DFT results

Calculations on Ti2BiO4 in Cc with r2SCAN meta-GGA yield a formation energy of -2.77 eV per atom.